| Formula | Space group | Theory | Result |
|---|---|---|---|
| Ir2InGa2 | P4/mbm | r2SCAN | N(EF) including spin-orbit coupling 0.28 per eV per atom |
| triclinic C27H26O5S | P1, No. 1 | r2SCAN+rVV10 | average volume of carbon atoms by Bader partitioning 9.7 Å3; average volume of hydrogen atoms by Bader partitioning 6.6 Å3; average volume of oxygen atoms by Bader partitioning 13.5 Å3; average volume of sulfur atoms by Bader partitioning 25.9 Å3 |
| orthorhombic Ru6Nb5Mg | Immm, No. 71 | r2SCAN | plasma energy 2.67 eV; square root of the mean-square Fermi velocity 2.47 ×10⁵ m/s; ρ0 × λ 20.0 ×10⁻¹⁶ Ω m²; smallest principal plasma frequency 2.59 eV; largest intraband plasma frequency 2.72 eV; resistivity × MFP along the best axis 18.8 ×10⁻¹⁶ Ω m² |
| rhombohedral W3TiTl2O12 | R-3m, No. 166 | r2SCAN | number of electrons in occupied 5d states per W atom 3.0; occupied W 5d band centre relative to the VBM -4.17 eV; number of electrons in occupied 2p states per O atom 4.8; occupied O 2p band centre relative to the VBM -2.29 eV |
| monoclinic ZnBa2Cl6 | P21/c, No. 14 | r2SCAN+rVV10 | dNN(Zn–Cl) 2.40 Å; dNN(Ba–Cl) 3.09 Å |
| Ca2IrCu3Sn4 | P-4m2 | r2SCAN | dNN(Cu–Sn) 2.53 Å; dNN(Ir–Sn) 2.62 Å; dNN(Ca–Sn) 3.36 Å |
| K2PaTaO6 | P4mm | r2SCAN | average Bader charge of K 0.85 e; average Bader charge of Pa 2.97 e; average Bader charge of Ta 2.97 e; average Bader charge of O -1.27 e |
| monoclinic Ba2HgB2O6 | C2/m, No. 12 | r2SCAN | hole effective mass along b 0.55 m_e; hole effective mass along c 3.6 m_e |
| orthorhombic Al4Ca2Sr | Immm, No. 71 | r2SCAN | single-crystal elastic constant C11 29.7 GPa; single-crystal elastic constant C12 26.5 GPa; single-crystal elastic constant C13 27.4 GPa; single-crystal elastic constant C22 111 GPa; single-crystal elastic constant C23 20.5 GPa; single-crystal elastic constant C33 91.2 GPa |
| monoclinic ScY3S6 | P21/m, No. 11 | r2SCAN | E_form -2.35 eV atom⁻¹ |
| orthorhombic Zn3Au4Cu4 | Immm, No. 71 | r2SCAN | NN Cu–Cu separation 2.52 Å; dNN(Cu–Zn) 2.56 Å; dNN(Au–Zn) 2.70 Å; dNN(Cu–Au) 2.70 Å |
| monoclinic La6AsSe3S2 | C2/m, No. 12 | r2SCAN+rVV10 | reflection dip wavelength λ_dip 590 nm; minimum reflectance of the dip 11 % |
| Co2CuSi2 | P4/mbm | r2SCAN | absolute value of the nuclear quadrupole coupling constant of copper 14.5 MHz; highest zero-field quadrupole resonance frequency of the Cu nuclei 7.23 MHz; Vzz at the Si nucleus -2.40 ×10²¹ V/m²; asymmetry parameter of the electric field gradient at Si 0.25 |
| hexagonal Sn5Ir6B2 | P-62m, No. 189 | r2SCAN | imaginary part of the interband dielectric function at 0.5 eV 24; imaginary part of the interband dielectric function at 0.75 eV 38; imaginary part of the interband dielectric function at 1 eV 36; imaginary part of the interband dielectric function at 1.25 eV 27; imaginary part of the interband dielectric function at 1.5 eV 17; imaginary part of the interband dielectric function at 2 eV 17 |
| monoclinic PuHCl5 | C2/c, No. 15 | r2SCAN+rVV10 | NV (300 K) 2e+20 per cm³; VB1–VB2 splitting in the spin channel of the VBM 0.00 eV; depth of the opposite-spin valence-band top below the VBM 0.76 eV |
| LiSc2NbN4 | Fmm2 | r2SCAN | E(VB) − E(VB−1) 1.41 eV |